Computed values

formula & symmetry & method & electrical conductivity σ computed with AMSET for 10¹⁹ cm⁻³ hole doping at 300 K [S/cm] \\
\hline
AgZn₂GaO₄ & I4̄2m & AMSET without the carriers' screening of phonons (r2SCAN's bands fitted to HSE06's, with spin-orbit coupling) & 3 \\